First-principles data

an extra Mg atom in amorphous SiOₓ with x = 1.75, mean over cells' lowest sites by PBEsol on r2SCAN geometries (remark: not checked against measurements; the glass is a bond-switching model) => (0/2+) charge transition level above the VBM 1.93 eV
ScAl (Pm-3m), B migration by the interstitial mechanism, under 1 bar each of B2H6 and H2, as if the solution stayed dilute and no compound formed by RPBE + harmonic transition-state theory on rescaled r2SCAN geometries and vibrations (remark: not checked against measurements; the whole cell distorts at a saddle, so it may depend much on the cell's size; beyond the dilute limit, so only a formal value) => log10 P (permeability in atoms/m/s, T = 400 °C) 16.2, log10 P (permeability in atoms/m/s, T = 800 °C) 20.6
O-vacancy defect near the HfO2(100) (orthorhombic)/Al2O3 (amorphous) interface, d = 0.1 Å from interface 2 into a-Al2O3, first shell 2 Al / 2 Hf by r2SCAN (remark: one site in one model; a lower structure may be missing; the same calculation in HSE06 missed its lab check) => E_t − E_V (+2/0, o-HfO2) 3.48 eV
O_i near the interfaces of the ZrO2/SiO2/Si(001) stack, 2.3 Å into the amorphous SiO2 from interface 3, the second interface of SiO2 with ZrO2, bonded to 1 O + 1 Si at charge 0 by HSE06 (remark: one site in one model) => integrated spin density in charge state 0 0.00 μ_B, distance from the O atom to its nearest bonded neighbour, O, charge state 0 1.427 Å, net atomic charge on the O atom from IAO population analysis, charge state 0 -0.48 e
h-BN (P6_3/mmc), B–Be complex (B_{N}–Be_{B}), at the measured lattice, charge 0, spin 1/2, about Cs symmetry, nucleus: Be with 3 N at 1.59 to 1.92 Å, part of the defect, 2.15 Å from the atom with the most spin by DD-PBE0 on HSE06 geometries => isotropic ⁹Be HFCC a_iso -6.40 MHz, axial component b of the beryllium-9 hyperfine tensor (A∥ = A_iso + 2b) -1.63 MHz, integrated spin magnetization in the atom's Voronoi volume 0.088 electrons
amorphous Ga-Zn oxide (Ga:Zn = 1:1), Zn atom (bonded to 4 O; 2.22 Å from the defect) at interstitial H (charge -1; as a hydroxyl; nearest metals Zn at 2.2 Å, Zn at 2.3 Å, Zn at 2.4 Å, Zn at 2.5 Å and Zn at 2.8 Å) by LAK on r2SCAN geometries (remark: such values missed their lab check; a learned potential made the glass; metals trap two of the electrons; includes a lasting rearrangement of the glass; the sign means little, as η is near 1) => ⁶⁷Zn C_Q 17.6 MHz
one In atom on free-standing graphene with a single C vacancy under 4% biaxial tensile strain by r2SCAN+rVV10 (remark: not checked against measurements; assumes that the spin changes freely; leaving the opening costs more) => through-sheet diffusion barrier from where the atom lands 1.38 eV
β-Ga2O3 (C2/m), Mo on Ga's site, charge +2, spin 1/2, on the Ga site with 6 O at a mean 2.00 Å, about Cs symmetry, nucleus: O with 1 Mo at 1.91 Å and 2 Ga at 1.93 Å, 1.91 Å from the atom with the most spin by HSE06 => oxygen-17 hyperfine interaction tensor eigenvalue closest to zero 0.47 MHz, ¹⁷O HFC principal value A_ii (second largest in magnitude) 2.33 MHz, ¹⁷O HFC principal value A_ii (greatest in magnitude) 7.35 MHz, core contribution to the ¹⁷O Fermi contact term -3.03 MHz